Calculated properties

L12 Al3Lu in Pm-3m, averaged over orientations, single crystal with fully diffuse surfaces by PBEsol + a Boltzmann size-effect model (remark: not checked against measurements; its bulk resistivity comes from a calculation that missed its lab check) -> ρ_film (5 nm, 295 K) 18.8 μΩ·cm, ρ_film (10 nm, 295 K) 13.4 μΩ·cm, ρ_film (20 nm, 295 K) 10.4 μΩ·cm, ρ_film (50 nm, 295 K) 8.52 μΩ·cm
tungsten aluminium boride MAB phase, Fuchs–Sondheimer p = 0, no grain-boundary scattering, averaged over orientations by r2SCAN + a Boltzmann size-effect model (remark: not checked against measurements; its bulk resistivity comes from a calculation that missed its lab check) -> ρ_film (5 nm, 295 K) 62.7 μΩ·cm, ρ_film (10 nm, 295 K) 46.8 μΩ·cm, ρ_film (20 nm, 295 K) 38.1 μΩ·cm, ρ_film (50 nm, 295 K) 32.8 μΩ·cm
rock-salt columbium carbide, Fuchs–Sondheimer p = 0, no grain-boundary scattering, averaged over orientations by RPBE + a Boltzmann size-effect model (remark: not checked against measurements; its bulk resistivity comes from a calculation that missed its lab check) -> ρ_film (5 nm, 295 K) 29.6 μΩ·cm, ρ_film (10 nm, 295 K) 25.8 μΩ·cm, ρ_film (20 nm, 295 K) 24.1 μΩ·cm, ρ_film (50 nm, 295 K) 23.1 μΩ·cm
TaPd2 in Immm, J ∥ [010] on (101), single crystal, Fuchs-Sondheimer-type diffuse surfaces with p = 0 by r2SCAN + a Boltzmann size-effect model (remark: not checked against measurements; its bulk resistivity comes from a calculation that missed its lab check) -> ρ_film (5 nm, 295 K) 21.5 μΩ·cm, ρ_film (10 nm, 295 K) 17.1 μΩ·cm, ρ_film (20 nm, 295 K) 14.7 μΩ·cm
L10 PdZn in P4/mmm, Fuchs–Sondheimer p = 0, no grain-boundary scattering, averaged over orientations by PBEsol + a Boltzmann size-effect model (remark: not checked against measurements; its bulk resistivity comes from a calculation that missed its lab check) -> ρ_film (5 nm, 295 K) 15.0 μΩ·cm, ρ_film (10 nm, 295 K) 9.82 μΩ·cm, ρ_film (20 nm, 295 K) 6.95 μΩ·cm, ρ_film (50 nm, 295 K) 5.07 μΩ·cm
Pt7Cu in Fm-3m, J ∥ [10-1] on (111), single crystal, Fuchs-Sondheimer-type diffuse surfaces with p = 0 by r2SCAN + a Boltzmann size-effect model (remark: not checked against measurements; its bulk resistivity comes from a calculation that missed its lab check) -> ρ_film (5 nm, 295 K) 13.2 μΩ·cm, ρ_film (10 nm, 295 K) 11.6 μΩ·cm, ρ_film (20 nm, 295 K) 10.8 μΩ·cm
IrO2 (iridium(IV) oxide) in P4_2/mnm, J ∥ [010] on (101), single crystal, Fuchs-Sondheimer-type diffuse surfaces with p = 0 by r2SCAN + a Boltzmann size-effect model (remark: not checked against measurements; its bulk resistivity comes from a calculation that missed its lab check) -> ρ_film (5 nm, 295 K) 15.4 μΩ·cm, ρ_film (10 nm, 295 K) 11.5 μΩ·cm, ρ_film (20 nm, 295 K) 9.34 μΩ·cm
α-ThSi2-type LaSi2 in I41/amd, (111) top surface, current in that plane and perpendicular to [1-10], single crystal with fully diffuse surfaces by r2SCAN + a Boltzmann size-effect model (remark: not checked against measurements; its bulk resistivity comes from a calculation that missed its lab check) -> ρ_film (5 nm, 295 K) 39.4 μΩ·cm, ρ_film (10 nm, 295 K) 31.7 μΩ·cm, ρ_film (20 nm, 295 K) 27.7 μΩ·cm
TiAl3-type TaPd3, J ∥ [1-11] on (110), single crystal, Fuchs-Sondheimer-type diffuse surfaces with p = 0 by r2SCAN + a Boltzmann size-effect model (remark: not checked against measurements; its bulk resistivity comes from a calculation that missed its lab check) -> ρ_film (5 nm, 295 K) 29.7 μΩ·cm, ρ_film (10 nm, 295 K) 20.8 μΩ·cm, ρ_film (20 nm, 295 K) 15.9 μΩ·cm
C49 hafnium disilicide in Cmcm, monocrystalline with (101) top facet, current flow in the plane of that facet and normal to [10-1], zero surface specularity by r2SCAN + a Boltzmann size-effect model (remark: not checked against measurements; its bulk resistivity comes from a calculation that missed its lab check) -> ρ_film (5 nm, 295 K) 82.3 μΩ·cm, ρ_film (10 nm, 295 K) 60.1 μΩ·cm, ρ_film (20 nm, 295 K) 48.0 μΩ·cm
SrAg2Ge2 in I4/mmm, J ∥ [100] on (001), single crystal, Fuchs-Sondheimer-type diffuse surfaces with p = 0 by r2SCAN + a Boltzmann size-effect model (remark: not checked against measurements; its bulk resistivity comes from a calculation that missed its lab check) -> ρ_film (5 nm, 295 K) 33.5 μΩ·cm, ρ_film (10 nm, 295 K) 25.3 μΩ·cm, ρ_film (20 nm, 295 K) 20.5 μΩ·cm
D019 MoRh3 in P6_3/mmc, monocrystalline with (10-10) top facet, current flow in the plane of that facet and normal to [0001], zero surface specularity by r2SCAN + a Boltzmann size-effect model (remark: not checked against measurements; its bulk resistivity comes from a calculation that missed its lab check) -> ρ_film (5 nm, 295 K) 31.1 μΩ·cm, ρ_film (10 nm, 295 K) 25.6 μΩ·cm, ρ_film (20 nm, 295 K) 22.7 μΩ·cm
LaPd2Si2 in I4/mmm, averaged over orientations, single crystal with fully diffuse surfaces by RPBE + a Boltzmann size-effect model (remark: not checked against measurements; its bulk resistivity comes from a calculation that missed its lab check) -> ρ_film (5 nm, 295 K) 35.6 μΩ·cm, ρ_film (10 nm, 295 K) 28.6 μΩ·cm, ρ_film (20 nm, 295 K) 24.9 μΩ·cm, ρ_film (50 nm, 295 K) 22.8 μΩ·cm
TiRe in Pm-3m, (110) top surface, current in that plane and perpendicular to [001], single crystal with fully diffuse surfaces by r2SCAN + a Boltzmann size-effect model (remark: not checked against measurements; its bulk resistivity comes from a calculation that missed its lab check) -> ρ_film (5 nm, 295 K) 12.2 μΩ·cm, ρ_film (10 nm, 295 K) 9.56 μΩ·cm, ρ_film (20 nm, 295 K) 8.07 μΩ·cm
Ta3B2 in P4/mbm, Fuchs–Sondheimer p = 0, no grain-boundary scattering, averaged over orientations by r2SCAN + a Boltzmann size-effect model (remark: not checked against measurements; its bulk resistivity comes from a calculation that missed its lab check) -> ρ_film (5 nm, 295 K) 24.2 μΩ·cm, ρ_film (10 nm, 295 K) 17.2 μΩ·cm, ρ_film (20 nm, 295 K) 13.4 μΩ·cm, ρ_film (50 nm, 295 K) 11.0 μΩ·cm
fcc elemental lithium, J ∥ [110] on (001), single crystal, Fuchs-Sondheimer-type diffuse surfaces with p = 0 by r2SCAN + a Boltzmann size-effect model -> ρ_film (5 nm, 295 K) 15.5 μΩ·cm, ρ_film (10 nm, 295 K) 12.3 μΩ·cm, ρ_film (20 nm, 295 K) 10.5 μΩ·cm
B2 PdIn, monocrystalline with (110) top facet, current flow in the plane of that facet and normal to [001], zero surface specularity by r2SCAN + a Boltzmann size-effect model (remark: not checked against measurements; its bulk resistivity comes from a calculation that missed its lab check) -> ρ_film (5 nm, 295 K) 17.4 μΩ·cm, ρ_film (10 nm, 295 K) 13.8 μΩ·cm, ρ_film (20 nm, 295 K) 11.9 μΩ·cm
hexagonal Ni3Sn, J ∥ [11-20] on (0001), single crystal, Fuchs-Sondheimer-type diffuse surfaces with p = 0 by r2SCAN + a Boltzmann size-effect model (remark: not checked against measurements; its bulk resistivity comes from a calculation that missed its lab check) -> ρ_film (5 nm, 295 K) 45.7 μΩ·cm, ρ_film (10 nm, 295 K) 31.9 μΩ·cm, ρ_film (20 nm, 295 K) 24.3 μΩ·cm
Cu2Al3 in P-3m1, monocrystalline with (11-20) top facet, current flow in the plane of that facet and normal to [0001], zero surface specularity by r2SCAN + a Boltzmann size-effect model (remark: not checked against measurements; its bulk resistivity comes from a calculation that missed its lab check) -> ρ_film (5 nm, 295 K) 18.2 μΩ·cm, ρ_film (10 nm, 295 K) 12.5 μΩ·cm, ρ_film (20 nm, 295 K) 9.33 μΩ·cm
yuanjiangite (AuSn), Fuchs–Sondheimer p = 0, no grain-boundary scattering, averaged over orientations by RPBE + a Boltzmann size-effect model (remark: not checked against measurements; its bulk resistivity comes from a calculation that missed its lab check) -> ρ_film (5 nm, 295 K) 24.5 μΩ·cm, ρ_film (10 nm, 295 K) 19.0 μΩ·cm, ρ_film (20 nm, 295 K) 16.1 μΩ·cm, ρ_film (50 nm, 295 K) 14.4 μΩ·cm
LiPt in P-6m2, J ∥ [-12-10] on (10-11), single crystal, Fuchs-Sondheimer-type diffuse surfaces with p = 0 by r2SCAN + a Boltzmann size-effect model (remark: not checked against measurements; its bulk resistivity comes from a calculation that missed its lab check) -> ρ_film (5 nm, 295 K) 7.71 μΩ·cm, ρ_film (10 nm, 295 K) 5.82 μΩ·cm, ρ_film (20 nm, 295 K) 4.69 μΩ·cm
Pt5AgSi in P4/mmm, monocrystalline with (101) top facet, current flow in the plane of that facet and normal to [010], zero surface specularity by r2SCAN + a Boltzmann size-effect model (remark: not checked against measurements; its bulk resistivity comes from a calculation that missed its lab check) -> ρ_film (5 nm, 295 K) 23.9 μΩ·cm, ρ_film (10 nm, 295 K) 19.1 μΩ·cm, ρ_film (20 nm, 295 K) 16.7 μΩ·cm
cubic Laves phase Al2Lu in Fd-3m, (111) top surface, current along [10-1], single crystal with fully diffuse surfaces by r2SCAN + a Boltzmann size-effect model (remark: not checked against measurements; its bulk resistivity comes from a calculation that missed its lab check) -> ρ_film (5 nm, 295 K) 35.4 μΩ·cm, ρ_film (10 nm, 295 K) 27.9 μΩ·cm, ρ_film (20 nm, 295 K) 24.1 μΩ·cm
CaPd5 in P6/mmm, monocrystalline with (11-20) top facet, current flow in the plane of that facet and normal to [0001], zero surface specularity by r2SCAN + a Boltzmann size-effect model (remark: not checked against measurements; its bulk resistivity comes from a calculation that missed its lab check) -> ρ_film (5 nm, 295 K) 34.8 μΩ·cm, ρ_film (10 nm, 295 K) 28.3 μΩ·cm, ρ_film (20 nm, 295 K) 25.0 μΩ·cm
SnP (tin monophosphide) in I4mm, monocrystalline with (111) top facet, current flow in the plane of that facet and normal to [1-10], zero surface specularity by r2SCAN + a Boltzmann size-effect model (remark: not checked against measurements; its bulk resistivity comes from a calculation that missed its lab check) -> ρ_film (5 nm, 295 K) 109 μΩ·cm, ρ_film (10 nm, 295 K) 79.0 μΩ·cm, ρ_film (20 nm, 295 K) 61.8 μΩ·cm
B19 AuCd in Pmma, Fuchs–Sondheimer p = 0, no grain-boundary scattering, averaged over orientations by RPBE + a Boltzmann size-effect model (remark: not checked against measurements; its bulk resistivity comes from a calculation that missed its lab check) -> ρ_film (5 nm, 295 K) 19.7 μΩ·cm, ρ_film (10 nm, 295 K) 15.2 μΩ·cm, ρ_film (20 nm, 295 K) 12.8 μΩ·cm, ρ_film (50 nm, 295 K) 11.4 μΩ·cm
PdBi in P63/mmc, (10-11) top surface, current along [-12-10], single crystal with fully diffuse surfaces by r2SCAN + a Boltzmann size-effect model (remark: not checked against measurements; its bulk resistivity comes from a calculation that missed its lab check) -> ρ_film (5 nm, 295 K) 20.9 μΩ·cm, ρ_film (10 nm, 295 K) 15.6 μΩ·cm, ρ_film (20 nm, 295 K) 13.0 μΩ·cm
CrB-type vanadium monoboride, J ∥ [001] on (100), single crystal, Fuchs-Sondheimer-type diffuse surfaces with p = 0 by r2SCAN + a Boltzmann size-effect model (remark: not checked against measurements; its bulk resistivity comes from a calculation that missed its lab check) -> ρ_film (5 nm, 295 K) 19.7 μΩ·cm, ρ_film (10 nm, 295 K) 14.5 μΩ·cm, ρ_film (20 nm, 295 K) 11.6 μΩ·cm
Ta3Be2 in P4/mbm, Fuchs–Sondheimer p = 0, no grain-boundary scattering, averaged over orientations by PBEsol + a Boltzmann size-effect model (remark: not checked against measurements; its bulk resistivity comes from a calculation that missed its lab check; the phonons aren't converged) -> ρ_film (5 nm, 295 K) 44.3 μΩ·cm, ρ_film (10 nm, 295 K) 39.3 μΩ·cm, ρ_film (20 nm, 295 K) 36.9 μΩ·cm, ρ_film (50 nm, 295 K) 35.5 μΩ·cm
Pd3In in Pm-3m, averaged over orientations, single crystal with fully diffuse surfaces by r2SCAN+SOC + a Boltzmann size-effect model (remark: not checked against measurements; its bulk resistivity comes from a calculation that missed its lab check) -> ρ_film (5 nm, 295 K) 21.5 μΩ·cm, ρ_film (10 nm, 295 K) 16.4 μΩ·cm, ρ_film (20 nm, 295 K) 13.5 μΩ·cm, ρ_film (50 nm, 295 K) 11.8 μΩ·cm
NiSi2 (nickel disilicide) in Fm-3m, monocrystalline with (110) top facet, current flow in the plane of that facet and normal to [1-10], zero surface specularity by r2SCAN + a Boltzmann size-effect model (remark: not checked against measurements; its bulk resistivity comes from a calculation that missed its lab check) -> ρ_film (5 nm, 295 K) 19.9 μΩ·cm, ρ_film (10 nm, 295 K) 16.2 μΩ·cm, ρ_film (20 nm, 295 K) 14.0 μΩ·cm
ordered PtCd0.5Zn0.5 in P4/mmm, monocrystalline with (110) top facet, current flow in the plane of that facet and normal to [1-10], zero surface specularity by r2SCAN + a Boltzmann size-effect model (remark: not checked against measurements; its bulk resistivity comes from a calculation that missed its lab check) -> ρ_film (5 nm, 295 K) 8.25 μΩ·cm, ρ_film (10 nm, 295 K) 5.99 μΩ·cm, ρ_film (20 nm, 295 K) 4.58 μΩ·cm